Compound, Case, Theory, Remark, Result
α-cristobalite SiO2(101) with 4.9 single silanols per nm², "N atom (in C9H22N3, which has no bond to the surface; bonded to 3 C) of reacted N,N'-diisopropyl-N'',N''-dimethylguanidine (turned into C9H22N3 (with H from the slab, with no bond to the surface)), coverage 0.61 per nm²", r²SCAN+rVV10, other products may be lower, shortest bond length N-C 1.35 Å; longest bond length N-C 1.46 Å; height above the adsorbate-free surface's top heavy atom 1.9 Å
hydroxylated monoclinic HfO2 (-111) facet with 2.3 terminal OH and 2.3 μ-OH groups per nm², "N atom (in C4H13HfN2; bonded to 2 C and Hf, and to Hf of the surface) of the adsorbed product of the step O-Hf(NMe2)3* → O-HfH(NMe2)2* + MeN=CH2 (earlier: Hf(NMe2)4 binds at O-H and loses NMe2 as HNMe2), θ = 0.76 nm⁻²", r²SCAN+rVV10, the product may have lower forms, shortest bond length N-C 1.47 Å; longest bond length N-C 1.48 Å; bond length N-Hf 2.16 Å; bond length N-Hf (to the surface) 2.39 Å; height above the adsorbate-free surface's top heavy atom 0.6 Å